- NbSiSe in P4/nmm, neutral Nb vacancy, 48-atom cell: rVV10 density of states within about 0.4 eV of the Fermi energy 0.402 states/eV per atom
- WAs2 (tungsten diarsenide) in C2/m, #12, Ru_{W} defect, 1 in 12: HSE06 density of states within about 0.4 eV of the Fermi energy 0.277 states/eV per atom
- TiTaMoRu in F-43m, #216: PBEsol density of states within about 0.4 eV of the Fermi energy 0.657 states/eV per atom
- anti-CdI2-type dititanium oxide, Au_{Ti} defect, 25% Au: LDA density of states within about 0.4 eV of the Fermi energy 0.638 states/eV per atom
- AgCu7 in Cmmm, #65: BEEF-vdW density of states within about 0.4 eV of the Fermi energy 0.283 states/eV per atom
- Ti2ZnSb3 in P-4m2, #115: r2SCAN+SOC density of states within about 0.4 eV of the Fermi energy 0.624 states/eV per atom
- Mg2Al3B10 in P6/mmm, P substituting for B (site 2 of 3), 2.5% P: PBEsol density of states within about 0.4 eV of the Fermi energy 0.103 states/eV per atom
- Mg2YCu9 in C2/m, #12: HSE06 density of states within about 0.4 eV of the Fermi energy 0.330 states/eV per atom
- TiCoSi in P-62m, #189, Mn_{Ti} defect, 11.1% Mn: MS-PBEl density of states within about 0.4 eV of the Fermi energy 0.603 states/eV per atom, spin polarization near the Fermi level 3.48 %, net spin magnetization integrated over the cell 3.699 μB, largest local magnetic moment (spin contribution) 2.943 μB
- Sc2BiO2 in I4/mmm, #139, P_{Bi} defect, 1 in 5: r2SCAN+SOC density of states within about 0.4 eV of the Fermi energy 0.131 states/eV per atom
- Ca2Ir2Ga in Immm, #71: MS1 density of states within about 0.4 eV of the Fermi energy 0.483 states/eV per atom
- Na5Li3 in Im-3m, #229, Hf_{Na} defect (next to 8 Na), 1 in 20: OFR2 (remark: doubtful: the cell isn't fully relaxed) density of states within about 0.4 eV of the Fermi energy 0.563 states/eV per atom
- Fe3S8 in R-3, #148, neutral V_{S} defect (3-fold site), 33-atom cell: PBEsol density of states within about 0.4 eV of the Fermi energy 0.472 states/eV per atom, spin polarization near the Fermi level -8.72 %, net spin magnetization integrated over the cell 2.689 μB, largest local magnetic moment (spin contribution) 0.553 μB
- TaCo4Cu in F-43m, neutral Cu-on-Co antisite, 24-atom cell: HISS (remark: doubtful: the run may have ended in a false, metastable or unconverged electronic or spin state) density of states within about 0.4 eV of the Fermi energy 0.310 states/eV per atom, spin polarization near the Fermi level 4.11 %, net spin magnetization integrated over the cell 23.24 μB, largest local magnetic moment (spin contribution) 1.976 μB
- Mg2ZrPt9 in P4/mmm, Pd substituting for Pt (site 1 of 4), 1 in 18: optB88-vdW density of states within about 0.4 eV of the Fermi energy 0.706 states/eV per atom
- CaCu2O3 in Pmmn, #59: LDA density of states within about 0.4 eV of the Fermi energy 0.272 states/eV per atom